DFT results

Q: What does HSE give for the La-W pair (LaHf–WHf) in HZO in Pc (ferroelectric orthorhombic phase with alternating (001) planes of Hf and Zr, q = -2, S = 3/2, near-C1 symmetry)?
A: The net spin on all the Hf atoms is 0.03 electrons, the net spin on all the La atoms is 0.01 electrons, the net spin on all the O atoms is 0.62 electrons, the net spin on all the W atoms is 2.19 electrons and the net spin on all the Zr atoms is 0.15 electrons.

Task: estimate the r2SCAN+rVV10 result for Gd-doped orthorhombic Pbcn HfO₂ with 6.25% of cation sites doped and charge-compensating O vacancies on 1.56% of O sites (film constrained in plane to the (001) net of the polar phase, biaxially strained by -2%, own lowest-energy orientation, alloy modeled by one Hf₃₀Gd₂O₆₃ SQS) (remark: not checked against measurements).
Answer: energy relative to the polar Pca21 film 53.1 meV per formula unit

Q: What does r2SCAN+rVV10 give for a surface Cu atom (bonded to 9 Cu, and to O of the adsorbate; 0.1 Å above the adsorbate-free surface's top heavy atom; one of 3 alike) beside intact adsorbed HO2 on clean Cu(111) (θ = 1.14 nm⁻²) (remark: at best metastable, as a reacted form is lower)?
A: The shortest bond length Cu-Cu is 2.48 Å, the longest bond length Cu-Cu is 2.67 Å and the bond length Cu-O (to the adsorbate) is 1.98 Å.

Q: What does HSE06 ΔSCF on r2SCAN geometries give for the metal atom (of those within 4 Å) whose 1s level changes most at interstitial H (charge +1) in In-Ga-Zn oxide (amorphous, 2:2:1 metal atomic ratio) (remark: not checked against measurements; a learned potential made the glass; without the cell's charged background, about 0.2 eV higher per unit of positive charge; some sites include a lasting rearrangement of the glass)?
A: The core-level Zn 2p binding-energy shift (relative to its element's mean in the defect-free film, mean over 11 sites where that is Zn) is 0.18 eV and the core-level Zn 2p binding-energy shift (relative to its element's mean in the defect-free film, lowest of 11 sites where that is Zn) is -0.29 eV.

Q: What does HSE06 on r2SCAN geometries give for Te-doped β-Ga₂O₃ (C2/m, 4.17% of Ga sites substituted, 1.6×10²¹ cm⁻³) (neutral dopant in a periodic supercell, site coordinated by 6 O, undoped r2SCAN lattice parameters, Cs site symmetry, without SOC) (remark: not checked against measurements)?
A: The computed band gap of the undoped host is 4.149 eV.

Task: estimate the r²SCAN result for a Zn atom (bonded to 4 O; 2.60 Å from the defect) at interstitial H (charge -1; as a hydroxyl; nearest metals Zn at 2.6 Å, Zn at 2.6 Å, In at 2.7 Å, In at 2.7 Å and Zn at 3.0 Å) in amorphous In-Zn oxide (In:Zn = 1:1) (remark: not checked against measurements; a learned potential made the glass; it may ionize in a larger cell; metals trap two of the electrons, and in HSE06 such forms are almost never as stable as charge +1; includes a lasting rearrangement of the glass; without the cell's charged background, about 0.2 eV higher per unit of positive charge; with the core hole its sign may differ).
Answer: initial-state Zn 1s binding-energy shift (relative to its element's mean in the defect-free film) 0.14 eV and initial-state Zn 1s binding-energy shift (relative to the same atom without the defect) 0.17 eV

Q: What does r²SCAN give for an O vacancy with added 2 F near the interface of amorphous La2O3 on amorphous SiO2 (1.8 Å into the amorphous La2O3 from interface 1) (remark: one site in one model; a metastable level in HSE06; includes a wider rearrangement of the stack; involves a charge at which the stack's own anions bond to each other; the same calculation in HSE06 missed its lab check)?
A: The transition level above valence band of amorphous La2O3 (+2/+1) is 1.11 eV.

Task: estimate the r2SCAN+rVV10//rev-vdW-DF2 result for the elementary step cyclo[CCCH₂CH₂CH(O)CCH₂CH]* → cyclo[CCCH₂CH₂CH(O)CCHCH]* + H* on the Ir(100) surface (remark: not checked against measurements).
Answer: reaction energy (each species adsorbed separately) -0.24 eV

Q: What does HSE give for Siᵢ diffusion in rhombohedral lanthanum aluminate (path: the lowest for long-range travel, charge +4) (remark: depends on the cell's size; not checked against measurements)?
A: The migration barrier is 1.05 eV.

Task: estimate the ωB97M-V//PBE0-D3(BJ) result for the gas-phase reaction Ti(tBu)(OMe)3 → Ti(OMe)3 + tBu (remark: unsure, as CCSD(T) disagrees).
Answer: Gibbs energy of reaction at 500 K and 1 bar 87 kJ/mol and Gibbs energy of reaction at 700 K and 1 bar 44 kJ/mol

Task: estimate the r²SCAN result for a free-standing [110] nanowire (d = 1.54 nm) of tantalum in Im3̄m (48 atoms per unit cell, T = 300 K, transport along the wire axis) (remark: not checked against measurements; magnetic here, unlike the bulk, perhaps spuriously; functionals differ widely on its moments).
Answer: ballistic conductance 9.01 G₀, ballistic conductance per cross-sectional area 0.376 ×10¹⁵ S/m², ratio to the bulk's ballistic conductance per area 0.221, ratio to the bulk's conductivity (at the same constant relaxation time) 0.0678 and share of the ballistic conductance in the better-conducting spin channel 50 %

Task: estimate the LAK on r2SCAN geometries result for an O atom (bonded to 1 In and 2 Ga at 1.86 to 2.17 Å) in amorphous In-Ga oxide (In:Ga = 2:1) (defect-free, quenched sample 8) (remark: such values missed their lab check; a learned potential made the glass; the sign means little, as η is near 1).
Answer: quadrupole coupling C_Q of ¹⁷O -4.68 MHz

Q: What does DD-r2SCAN give for Ba on Hf's site next to interstitial H in monoclinic HfO2 in P21/c (net spin 1 μB at charge -2 and 0 μB at charge -3) (remark: one charge is never the lowest (negative U); the host also self-traps holes; such values missed their lab check)?
A: The vertical emission energy if radiative (hole capture at charge -3) is 1.44 eV and the vertical photoionization energy (hole release from charge -2) is 5.05 eV.

Task: estimate the transition-state theory on r2SCAN+rVV10 result for the reaction Si-O + NH3 → Si-NH2 + H-O of one molecule with one Si-O bond in amorphous-phase Zn₂SiO₄ (at one 1.63 Å bond of the attacked SiO4 unit, selected for low transition-state energy, the leaving O bound to 1 Si and 2 Zn at 112° and 141° from the bond) (remark: not checked against measurements; a learned potential made the glass; other bonds change too; may be several orders of magnitude too high; the search is unsure in glasses with a metal; includes the molecule's move from another atom, where it may react more easily; rough, as the saddle's unstable mode wasn't resolved; the attacked bond doesn't fully break; no tunnelling or back reaction).
Answer: log10 of the rate constant in s⁻¹ (once the molecule is beside the bond, 25 °C) -10.3

Task: estimate the HSE06+D3(BJ)//r2SCAN+rVV10 result for a 2-atom aluminum cluster supported on monolayer SnS₂ in the 1T phase (unreacted adsorbed state) (remark: the same calculation in r2SCAN+rVV10 missed its lab check; rests on an intact structure that is metastable against reacting with the surface).
Answer: energy of the heaped or upright form less the flat-lying form 0.72 eV

Task: estimate the r²SCAN result for an O dangling bond (backed by one Si) with added CH3 near the interface of SiO2 on the polar faces of 4H-SiC (in a-SiO₂ 3.3 Å from interface 1, the Si-face 4H-SiC(0001)/a-SiO₂ interface) (remark: one site in one model; a metastable level in HSE06; a lower structure may be missing; the carrier is trapped on other atoms nearby; the same calculation in HSE06 missed its lab check).
Answer: transition level above valence band of 4H-SiC (+2/+1) 0.66 eV